iridium silicide (IrSi) (space group Pnma), off-stoichiometric, +0.2 at.% Si
functional: RPBE + transition-state theory with r2SCAN vibrations
remark: the same calculation in r2SCAN missed its lab check on diffusion in compounds; the perfect crystal would probably distort at 0 K; a lower path may exist; the crystal distorts easily, so it may depend on the cell; may not be converged with the cell's size
diffusion activation energy Q of Ir in the c direction at 300 °C (net atomic transport, not tracer): 2.87 eV
lg D of Ir parallel to c at 100 °C, mass-transport diffusivity rather than tracer diffusivity, D in cm² s⁻¹: -43.4
lg D of Ir parallel to c at 300 °C, mass-transport diffusivity rather than tracer diffusivity, D in cm² s⁻¹: -29.8
lg D of Ir parallel to c at 400 °C, mass-transport diffusivity rather than tracer diffusivity, D in cm² s⁻¹: -26.1

Ir (space group Fm-3m)
functional: RPBE + transition-state theory with r2SCAN vibrations
remark: the same calculation in r2SCAN missed its lab check on diffusion in compounds, but not in pure metals
activation energy for net-transport (not tracer) diffusion of Ir at 300 °C: 4.05 eV
log10 D_Ir (cm²/s) at 100 °C, net transport, not tracer: -53.7
log10 D_Ir (cm²/s) at 300 °C, net transport, not tracer: -34.6
log10 D_Ir (cm²/s) at 400 °C, net transport, not tracer: -29.3